Simulation summary

## (110) surface of molybdenum with a 2×1 superstructure of oxygen in threefold hollows at half-monolayer coverage, C atom (in C13H17HfO; bonded to 3 H and C; 4.8 Å above the adsorbate-free surface's top heavy atom) of reacted Hf(MeCp)2Me(OMe) (split into C13H17HfO (on Mo and O) and CH3 (on Mo)), coverage 0.55 per nm²
PBEsol ΔSCF on r²SCAN+rVV10 geometries results
remark: not checked against measurements; other products may be lower; the hole is probably overscreened in this small cell; a charge-transfer final state, so the main line may lie higher
core-level C 1s binding-energy shift (relative to C bonded to 3 H and C in gaseous Hf(MeCp)2Me(OMe), after adding the adsorbate-free surface's work function): 0.54 eV

## pristine Al(111), C atom (in C6H5CoO; bonded to H, 2 C and Co; one of 5 alike) of the adsorbed product of the step CoCp(CO)2 → Co(C5H5)(CO)* + CO*, coverage 0.91 per nm²
PBEsol ΔSCF on r²SCAN+rVV10 geometries results
remark: not checked against measurements; the product may have lower forms; a charge-transfer final state, so the main line may lie higher
core-level C 1s binding-energy shift (relative to C bonded to H, 2 C and Co in gaseous CoCp(CO)2, after adding the adsorbate-free surface's work function): -1.90 eV